Formula & System & Theory & Remark & Result \\
\hline
low-density amorphous InGaZnO$_4$ (mass density 5.53 g/cm³) containing an H_i defect & mean over sites & HSE06 + transition-state theory with r²SCAN prefactors & a learned potential made the glass; not checked against measurements; in r2SCAN it would probably ionise first at some sites & log₁₀ Γ (Γ in s⁻¹), minimum-barrier H hop between metal sites, charge -1, T = 100 °C 0.9; log₁₀ Γ (Γ in s⁻¹), minimum-barrier H hop between metal sites, charge -1, T = 250 °C 4.3; log₁₀ Γ (Γ in s⁻¹), minimum-barrier H hop between metal sites, charge -1, T = 400 °C 6.3 \\
single hydrogen atom at an oxygen vacancy site in amorphous In-Ga-Zn oxide, cation ratio In:Ga:Zn = 2:1:3 & mean over sites & DD-PBE0 + transition-state theory with r²SCAN prefactors & a learned potential made the glass; not checked against measurements; in r2SCAN it would probably ionise first at some sites & log₁₀ Γ (Γ in s⁻¹), minimum-barrier H hop between metal sites, charge +1, T = 100 °C -10.5; log₁₀ Γ (Γ in s⁻¹), minimum-barrier H hop between metal sites, charge +1, T = 250 °C -3.7; log₁₀ Γ (Γ in s⁻¹), minimum-barrier H hop between metal sites, charge +1, T = 400 °C 0.1 \\
an O vacancy holding two H in amorphous In-Ga-Zn oxide (In:Ga:Zn = 10:1:1) & mean over sites & HSE06 (relaxed in HSE06) + transition-state theory with r²SCAN prefactors & a learned potential made the glass; not checked against measurements; a larger cell would probably lower r2SCAN's barrier at most sites & log10 of the lowest-barrier hop rate per second, two H on metals → H$_2$, charge 0, 100 °C -3.8; log10 of the lowest-barrier hop rate per second, two H on metals → H$_2$, charge 0, 250 °C 1.1; log10 of the lowest-barrier hop rate per second, two H on metals → H$_2$, charge 0, 400 °C 3.9 \\
O vacancy that has trapped two H in amorphous In–Ga oxide of composition In:Ga = 1:1 & mean over sites & HISS + transition-state theory with r²SCAN prefactors & a learned potential made the glass; not checked against measurements; a larger cell would probably lower r2SCAN's barrier at some sites & log10 of the lowest-barrier hop rate per second, two H on metals → H$_2$, charge 0, 100 °C -9.3; log10 of the lowest-barrier hop rate per second, two H on metals → H$_2$, charge 0, 250 °C -2.8; log10 of the lowest-barrier hop rate per second, two H on metals → H$_2$, charge 0, 400 °C 0.9 \\
O vacancy that has trapped two H in amorphous In–Zn oxide of composition In:Zn = 1:5 & mean over sites & r²SCAN + transition-state theory & a learned potential made the glass; not checked against measurements; in r2SCAN it would probably ionise first at some sites & log₁₀ Γ (Γ in s⁻¹), minimum-barrier H hop between metal sites, charge 0, T = 100 °C 2.5; log₁₀ Γ (Γ in s⁻¹), minimum-barrier H hop between metal sites, charge 0, T = 250 °C 5.7; log₁₀ Γ (Γ in s⁻¹), minimum-barrier H hop between metal sites, charge 0, T = 400 °C 7.5 \\
H_i defect in amorphous In-Ga-Zn oxide, cation ratio In:Ga:Zn = 2:3:1 & mean over sites & HSE06 + transition-state theory with r²SCAN prefactors & a learned potential made the glass; not checked against measurements; only 13 of 32 sites gave a value; in r2SCAN it would probably ionise first at some sites; a larger cell would probably lower r2SCAN's barrier at some sites & common logarithm of the jump frequency in s⁻¹, lowest-barrier step from H on a metal to a hydroxyl group, charge -1, 100 °C -1.0; common logarithm of the jump frequency in s⁻¹, lowest-barrier step from H on a metal to a hydroxyl group, charge -1, 250 °C 3.1; common logarithm of the jump frequency in s⁻¹, lowest-barrier step from H on a metal to a hydroxyl group, charge -1, 400 °C 5.4 \\
V_O in a-Ga-Zn-O (Ga:Zn = 2:1) & mean over sites & r²SCAN + transition-state theory & a learned potential made the glass; not checked against measurements & log10 rate constant (s⁻¹) at 100 °C for the lowest-barrier vacancy migration step, q = +2 3.0; log10 rate constant (s⁻¹) at 250 °C for the lowest-barrier vacancy migration step, q = +2 5.9; log10 rate constant (s⁻¹) at 400 °C for the lowest-barrier vacancy migration step, q = +2 7.6 \\
interstitial H$_2$ in an amorphous In–Ga–Zn oxide with atomic ratio In:Ga:Zn = 1:1:4 & mean over sites beside voids & r²SCAN + transition-state theory & a learned potential made the glass; not checked against measurements & lg of the lowest-barrier H$_2$ hop rate in s⁻¹ at 100 °C and charge 0 -0.1; lg of the lowest-barrier H$_2$ hop rate in s⁻¹ at 250 °C and charge 0 3.4; lg of the lowest-barrier H$_2$ hop rate in s⁻¹ at 400 °C and charge 0 5.4 \\
H_i defect in amorphous In-Ga-Zn oxide, cation ratio In:Ga:Zn = 3:1:1 & mean over sites & HISS + transition-state theory with r²SCAN prefactors & a learned potential made the glass; not checked against measurements; in r2SCAN it would probably ionise first at some sites & log₁₀ Γ (Γ in s⁻¹), minimum-barrier H hop between metal sites, charge -1, T = 100 °C 1.9; log₁₀ Γ (Γ in s⁻¹), minimum-barrier H hop between metal sites, charge -1, T = 250 °C 4.8; log₁₀ Γ (Γ in s⁻¹), minimum-barrier H hop between metal sites, charge -1, T = 400 °C 6.6 \\
V_O in a-In-Ga-O (In:Ga = 2:1) & mean over sites & HSE06 + transition-state theory with r²SCAN prefactors & a learned potential made the glass; not checked against measurements & log10 rate constant (s⁻¹) at 100 °C for the lowest-barrier vacancy migration step, q = +2 5.6; log10 rate constant (s⁻¹) at 250 °C for the lowest-barrier vacancy migration step, q = +2 7.7; log10 rate constant (s⁻¹) at 400 °C for the lowest-barrier vacancy migration step, q = +2 8.8 \\
O vacancy occupied by two H in amorphous In-Ga-Zn oxide with In:Ga:Zn = 1:4:1 & mean over sites & HSE06 + transition-state theory with r²SCAN prefactors & a learned potential made the glass; not checked against measurements & log₁₀ Γ (Γ in s⁻¹), minimum-barrier H hop between metal sites, charge 0, T = 100 °C 0.9; log₁₀ Γ (Γ in s⁻¹), minimum-barrier H hop between metal sites, charge 0, T = 250 °C 4.4; log₁₀ Γ (Γ in s⁻¹), minimum-barrier H hop between metal sites, charge 0, T = 400 °C 6.3 \\
an O vacancy holding two H in amorphous Ga-Zn oxide (Ga:Zn = 1:5) & mean over sites & HISS + transition-state theory with r²SCAN prefactors & a learned potential made the glass; not checked against measurements & log₁₀(k/s⁻¹), 2 M–H → M–H + hydroxyl via the lowest barrier, charge state 0, 100 °C -15.4; log₁₀(k/s⁻¹), 2 M–H → M–H + hydroxyl via the lowest barrier, charge state 0, 250 °C -7.3; log₁₀(k/s⁻¹), 2 M–H → M–H + hydroxyl via the lowest barrier, charge state 0, 400 °C -2.7 \\
an O vacancy holding two H in amorphous In-Ga-Zn oxide (In:Ga:Zn = 3:2:1) & mean over sites & HISS + transition-state theory with r²SCAN prefactors & a learned potential made the glass; not checked against measurements; in r2SCAN it would probably ionise first at some sites & log₁₀ Γ (Γ in s⁻¹), minimum-barrier H hop between metal sites, charge 0, T = 100 °C 0.8; log₁₀ Γ (Γ in s⁻¹), minimum-barrier H hop between metal sites, charge 0, T = 250 °C 4.2; log₁₀ Γ (Γ in s⁻¹), minimum-barrier H hop between metal sites, charge 0, T = 400 °C 6.0 \\
two H trapped at one O vacancy in amorphous Ga$_2$O$_3$ & mean over sites & HSE06 (relaxed in HSE06) + transition-state theory with r²SCAN prefactors & a learned potential made the glass; not checked against measurements & log₁₀(k/s⁻¹), 2 M–H → M–H + hydroxyl via the lowest barrier, charge state 0, 100 °C -4.2; log₁₀(k/s⁻¹), 2 M–H → M–H + hydroxyl via the lowest barrier, charge state 0, 250 °C 0.8; log₁₀(k/s⁻¹), 2 M–H → M–H + hydroxyl via the lowest barrier, charge state 0, 400 °C 3.6 \\
O vacancy that has trapped two H in amorphous In–Zn oxide of composition In:Zn = 1:2 & mean over sites & DD-PBE0 + transition-state theory with r²SCAN prefactors & a learned potential made the glass; not checked against measurements; a larger cell would probably lower r2SCAN's barrier at some sites & log₁₀(k/s⁻¹), 2 M–H → M–H + hydroxyl via the lowest barrier, charge state 0, 100 °C -1.3; log₁₀(k/s⁻¹), 2 M–H → M–H + hydroxyl via the lowest barrier, charge state 0, 250 °C 2.7; log₁₀(k/s⁻¹), 2 M–H → M–H + hydroxyl via the lowest barrier, charge state 0, 400 °C 5.1 \\
interstitial H$_2$ molecule in a-InZnO with In:Zn = 2:1 & mean over sites beside voids & HSE06 (relaxed in HSE06) + transition-state theory with r²SCAN prefactors & a learned potential made the glass; not checked against measurements; only 4 of 8 sites gave a value & log10 of the lowest-barrier hop's rate per second (charge 0, from one H on metal and a hydroxyl to H2, at 100 °C) 4.5; log10 of the lowest-barrier hop's rate per second (charge 0, from one H on metal and a hydroxyl to H2, at 250 °C) 7.0; log10 of the lowest-barrier hop's rate per second (charge 0, from one H on metal and a hydroxyl to H2, at 400 °C) 8.4 \\
H_i defect in amorphous In-Ga-Zn oxide, cation ratio In:Ga:Zn = 1:2:1 & mean over sites & HISS + transition-state theory with r²SCAN prefactors & a learned potential made the glass; not checked against measurements; only 14 of 32 sites gave a value; in r2SCAN it would probably ionise first at some sites; a larger cell would probably lower r2SCAN's barrier at some sites & common logarithm of the jump frequency in s⁻¹, lowest-barrier step from H on a metal to a hydroxyl group, charge -1, 100 °C -4.2; common logarithm of the jump frequency in s⁻¹, lowest-barrier step from H on a metal to a hydroxyl group, charge -1, 250 °C 0.7; common logarithm of the jump frequency in s⁻¹, lowest-barrier step from H on a metal to a hydroxyl group, charge -1, 400 °C 3.5 \\
an O vacancy holding one H in amorphous In-Ga-Zn oxide (In:Ga:Zn = 3:1:2) & mean over sites & HSE06 (relaxed in HSE06) + transition-state theory with r²SCAN prefactors & a learned potential made the glass; not checked against measurements; in r2SCAN it would probably ionise first at some sites & log₁₀ Γ (Γ in s⁻¹), minimum-barrier H hop between metal sites, charge +1, T = 100 °C -8.3; log₁₀ Γ (Γ in s⁻¹), minimum-barrier H hop between metal sites, charge +1, T = 250 °C -2.3; log₁₀ Γ (Γ in s⁻¹), minimum-barrier H hop between metal sites, charge +1, T = 400 °C 1.0 \\
interstitial H$_2$ molecule in a-GaZnO with Ga:Zn = 1:2 & mean over sites beside voids & HISS + transition-state theory with r²SCAN prefactors & a learned potential made the glass; not checked against measurements & lg of the lowest-barrier H$_2$ hop rate in s⁻¹ at 100 °C and charge 0 0.3; lg of the lowest-barrier H$_2$ hop rate in s⁻¹ at 250 °C and charge 0 3.7; lg of the lowest-barrier H$_2$ hop rate in s⁻¹ at 400 °C and charge 0 5.5 \\
O vacancy that has trapped two H in amorphous Ga–Zn oxide of composition Ga:Zn = 1:1 & mean over sites & r²SCAN + transition-state theory & a learned potential made the glass; not checked against measurements & log₁₀ Γ (Γ in s⁻¹), minimum-barrier H hop between metal sites, charge 0, T = 100 °C 0.0; log₁₀ Γ (Γ in s⁻¹), minimum-barrier H hop between metal sites, charge 0, T = 250 °C 3.9; log₁₀ Γ (Γ in s⁻¹), minimum-barrier H hop between metal sites, charge 0, T = 400 °C 6.0 \\
H_i defect in amorphous In-Ga-Zn oxide, cation ratio In:Ga:Zn = 5:1:6 & mean over sites & HISS + transition-state theory with r²SCAN prefactors & a learned potential made the glass; not checked against measurements & log10(rate/s⁻¹) at T = 100 °C, Grotthuss-type proton hop from O to O with the lowest barrier, charge +1 5.0; log10(rate/s⁻¹) at T = 250 °C, Grotthuss-type proton hop from O to O with the lowest barrier, charge +1 7.3; log10(rate/s⁻¹) at T = 400 °C, Grotthuss-type proton hop from O to O with the lowest barrier, charge +1 8.4 \\
H_i defect in amorphous In-Ga-Zn oxide, cation ratio In:Ga:Zn = 2:1:2 & mean over sites & r²SCAN + transition-state theory & a learned potential made the glass; not checked against measurements; in r2SCAN it would probably ionise first at some sites & log₁₀ Γ (Γ in s⁻¹), minimum-barrier H hop between metal sites, charge -1, T = 100 °C 1.9; log₁₀ Γ (Γ in s⁻¹), minimum-barrier H hop between metal sites, charge -1, T = 250 °C 5.2; log₁₀ Γ (Γ in s⁻¹), minimum-barrier H hop between metal sites, charge -1, T = 400 °C 7.0 \\
H_i defect in amorphous In-Ga-Zn oxide, cation ratio In:Ga:Zn = 4:1:1 & mean over sites & HISS + transition-state theory with r²SCAN prefactors & a learned potential made the glass; not checked against measurements; only 5 of 28 sites gave a value; in r2SCAN it would probably ionise first at most sites; a larger cell would probably lower r2SCAN's barrier at most sites & common logarithm of the jump frequency in s⁻¹, lowest-barrier step from H on a metal to a hydroxyl group, charge -1, 100 °C -4.1; common logarithm of the jump frequency in s⁻¹, lowest-barrier step from H on a metal to a hydroxyl group, charge -1, 250 °C 1.0; common logarithm of the jump frequency in s⁻¹, lowest-barrier step from H on a metal to a hydroxyl group, charge -1, 400 °C 3.8 \\
H at an O vacancy site in amorphous In Zn oxide with In and Zn in the atomic ratio 5:1 & mean over sites & HSE06 + transition-state theory with r²SCAN prefactors & a learned potential made the glass; not checked against measurements; in r2SCAN it would probably ionise first at some sites & common logarithm of the jump frequency in s⁻¹, lowest-barrier step from H on a metal to a hydroxyl group, charge +1, 100 °C -1.3; common logarithm of the jump frequency in s⁻¹, lowest-barrier step from H on a metal to a hydroxyl group, charge +1, 250 °C 2.8; common logarithm of the jump frequency in s⁻¹, lowest-barrier step from H on a metal to a hydroxyl group, charge +1, 400 °C 5.1 \\